{"compound": "clean Si(111)-2×2 with adatoms", "system": "band of the Si-Si stretch of SiH3 bonded to Si (mixed with the motion of the slab's own bonds; 2 modes per cell) at the reacting site after the step Si2H6(g) → SiH3* + SiH3* (at an adatom and the nearest rest atom (bare Si and bare Si)), computational cell 1.5 nm² in area", "method": "DFT-PBEsol", "remark": "not checked against measurements; the product may have lower forms; less sure, as it couples to atoms that were held", "per-cell infrared absorption intensity for light polarized normal to the surface [km/mol]": 5.1}